## single Cs atom on freestanding 1T-HfS2 monolayer with one S vacancy in the top S layer, in its adsorbed configuration, reached from the upper face
r2SCAN+rVV10 results
Bader charge of Cs: 0.87 e
Hirshfeld moment of Cs: 0.08 μB
net spin moment: 1 μB
shortest Cs-S distance: 3.95 Å
shortest Cs-Hf distance: 4.28 Å

## one Cs atom on defect-free freestanding single-layer 1T-PtS2, at the relaxed adatom position
r2SCAN+rVV10 results
Bader charge of Cs: 0.89 e
shortest Cs-S distance: 3.43 Å